DFT results

Compound, System, Theory, Remark, Result
model 2 of the amorphous SiO2/amorphous InGaZnO4 heterostructure, "O vacancy with added NH (charge 0; 6.3 Å into the amorphous SiO2 from the interface; nearest its centre are H at 0.5 Å, N at 0.5 Å and Si at 1.9 Å) in a stack", PBEsol on HSE06 geometries, atoms' shifts narrowly missed their lab check; one small model of the interface, "initial-state ΔBE(Si 2p) due to the defect (avg. of 2 atoms, 1.9 Å from defect center) -0.28 eV; initial-state contribution to the defect-induced O 1s binding-energy shift of an atom 2.5 Å from the defect's center -0.07 eV; initial-state contribution to the defect-induced O 1s binding-energy shift of an atom 2.7 Å from the defect's center -0.13 eV; defect-induced O 1s XPS binding energy shift in the initial-state approximation for the one atom of the lower-valued of 2 types located 2.8 Å from the center of the defect -0.07 eV; initial-state contribution to the defect-induced O 1s binding-energy shift ΔEB of an individual atom 2.8 Å from the defect center (algebraically higher of 2 distinct shifts at that distance) 0.05 eV; initial-state contribution to the defect-induced O 1s binding-energy shift of an atom 2.9 Å from the defect's center -0.13 eV"
gas-phase DI process e⁻ + Ir(SiH3)(CO)3 → 2e⁻ + Ir(CO)3⁺ + SiH3, -, r2SCAN-D4//ωB97X-D3(BJ), not checked against measurements, thermochemical threshold Eth(0 K) 10.90 eV
the gas-phase dissociative ionization e⁻ + CHFI → CHF + I⁺ + 2 e⁻, -, r2SCAN-D4//ωB97X-D3(BJ), not checked against measurements, thermochemical threshold Eth(0 K) 12.81 eV
SiFCH3* on Si-terminated PtSi(011) (setting with b < a < c), -, optB88-vdW//rev-vdW-DF2, the same calculation in rev-vdW-DF2 missed its lab check, "energy of formation from CH4(g), SiH4(g), HF(g) and H2(g) -1.55 eV"